compound  space group  theory  states at the Fermi level per eV per atom of its element (Ti 3d)  states at the Fermi level per eV per atom of its element (Ni 3d)  states at the Fermi level per eV per atom of its element (Sb 5s)  states at the Fermi level per eV per atom of its element (Sb 5p)
tetragonal Ni2 Sb1 Ti2  P4/mbm  DFT-r2SCAN  0.75  0.20  0.024  0.11